Calculated properties

Formula; Space group; Theory; Density of electronic states at ε_F [per eV per atom]
Fe3Pt4V2; C2/m; r2SCAN; 0.51
CuZn2; C2/m; r2SCAN; 0.24
CaGa2Ni2; I4/mmm; r2SCAN; 0.48
La5RhSe4; I4/mmm; r2SCAN+rVV10; 0.61
CoNiPt4; P4/mmm; r2SCAN; 0.80
HfIrRhTi; F-43m; r2SCAN; 1.06
C28H12F2I2N4S12; P-1; r2SCAN+rVV10; 0.097
FeMg4Rh5; P4/mmm; r2SCAN; 0.36
FeHf2V3; P63/mmc; r2SCAN; 0.78
Ni6Sn5Y3; Immm; r2SCAN; 0.79
La4Zn3Al; R-3m; r2SCAN; 1.06
CaLaMg10; Pmmm; r2SCAN; 0.53